DFT results

Q: What does GGA-PBEsol give for a (112̄0)-oriented AlGa₃As₄ surface (P3m1, #156) (thickness t = 8.0 Å)?
A: The surface energy γ is 0.6 J/m².

Q: What does PET-OMat-S (machine-learned potential) give for a neutral Ti vacancy in half-Heusler SnNiTi (relative to the pure elements, supercell of 24 atoms)?
A: The formation energy is 3.3 eV.

Task: estimate the PET-OMat-S (machine-learned potential) result for a Bi atom occupying a Mo lattice site (site 1 of 3) in Mo₂SSe₃ (P6̄m2, #187) (substituted fraction x = 1/12) (remark: doubtful: it includes the strain energy of another functional's geometry).
Answer: substitution energy E_sub 4.7 eV

Task: estimate the MS2 result for a neutral S vacancy (site 1 of 2) in WSeS (P3̄m1, #164) (relative to the pure elements, supercell of 36 atoms) (remark: doubtful: it includes the strain energy of another functional's geometry).
Answer: formation energy 3.4 eV

Q: What does r²SCAN give for a sheet of WS2 (P63/mmc) (1 layer) (remark: doubtful: it includes the strain energy of another functional's geometry)?
A: The formation enthalpy is -0.9 eV/atom.

Task: estimate the GGA-PBEsol result for a Zn atom occupying a Sn lattice site in SnCdLi (P6₃/mmc, #194) (doped with 16.7% zinc).
Answer: a-axis lattice constant 4.787 angstrom, lattice constant c 6.400 angstrom, ⟨d⟩ from the doped site to its 3 NNs 2.620 angstrom and atomic volume change ΔΩ/Ω0 -2.932 %

Task: estimate the PET-OMAD-S (machine-learned potential) result for CdZnHg₄Te₆ (C2, #5).
Answer: atomic volume 29 Å3/atom

Task: estimate the GGA-PBE result for In₄As₃P (P4̄3m, #215).
Answer: ρ 5.148 g/cm^3, mean nearest-neighbour (NN) spacing 2.633 angstrom, a-axis lattice constant 6.133 angstrom, average distance between P and its 4 nearest neighbours 2.610 angstrom and average distance between As and its 4 nearest neighbours 2.671 angstrom

Task: estimate the LDA result for the (11-20) surface of TiS (P-6m2) (9.6 Å film).
Answer: mean nearest-neighbour (NN) spacing 2.398 angstrom, separation of the film's two opposite outermost atomic planes 8.280 angstrom and minimum nearest-neighbour distance 2.365 angstrom

Task: estimate the LDA result for a sheet of BN (P-6m2) (1 layer).
Answer: valence band maximum below the vacuum level 6.1 eV

Task: estimate the rVV10 result for a sheet of ScGe₂SbS₅ (P3m1, #156) (1 monolayer) (remark: doubtful).
Answer: E_vac − E_CBM 5.7 eV

Q: What does SevenNet-0 (machine-learned potential) give for Mg₄OF₆ (P4₂/nmc, #137)?
A: The bulk elastic modulus is 82 GPa.

Task: estimate the GGA-PBE result for NbHfO₄ (I4₁/a, #88) (remark: doubtful).
Answer: mean density of states in a window of roughly ±0.4 eV centred on EF 0.624 states/eV per atom

Q: What does GGA-PBEsol give for SiC₂O₆ (C222, #21) (remark: doubtful: the cell and its end members may not have kept one structure)?
A: The mixing energy relative to SiO₂ and CO₂ in the P6222 structure is -1.160 meV per atom.

Q: What does PET-OMat-S+D3(BJ) (machine-learned potential) give for BiSbSeTe₂ (R3m, #160)?
A: The bulk elastic modulus is 36 GPa.

Q: What does GGA-PBEsol give for a neutral O vacancy (site 8 of 8) in Al₃GaMg₂O₈ (Cm, #8) (relative to the pure elements, supercell of 28 atoms)?
A: The formation energy is 5.7 eV.

Task: estimate the PET-OMat-S (machine-learned potential) result for a (112̄0)-oriented InCuAgPd surface (P3m1, #156) (thickness t = 6.1 Å).
Answer: surface energy γ 0.7 J/m²

Q: What does PET-OMat-S (machine-learned potential) give for the (11-20) surface of CuTaO3 (R-3c) (10.3 Å film)?
A: The surface energy γ is 0.7 J/m².

Task: estimate the PBE0@PBE result for a (101̄0)-oriented BaCl₂ surface (P6̄2m, #189) (thickness t = 20.7 Å).
Answer: calculated Eg (direct) 6.722 eV

Q: What does HSE06@PBE give for a sheet of PbC₂O₄ (P1̄, #2) (1 monolayer)?
A: The calculated Eg (direct) is 4.598 eV.

Q: What does GGA-PBEsol give for an As atom occupying a Te lattice site (next to 3 Cd and 1 Mg) in CdMgTe₂ (P3m1, #156) (substituted fraction x = 1/18) (remark: doubtful)?
A: The net spin magnetic moment per cell is 0.452 μ_B and the max. atomic spin moment ms is 0.066 μ_B.

Q: What does optB88-vdW give for a sheet of PtPdAsI (R3m, #160) (1 monolayer) (remark: doubtful)?
A: The work function Φ is 5.0 eV.

Q: What does PET-OMat-S (machine-learned potential) give for a neutral native Cd interstitial in ZnCdSSe (Pmm2, #25) (relative to the pure elements, supercell of 32 atoms)?
A: The formation energy is 2.6 eV.

Q: What does GGA-PBEsol give for a (101)-oriented Bi₂Fe₂Rb surface (I4/mmm, #139) (thickness t = 10.5 Å)?
A: The work function Φ is 3.0 eV.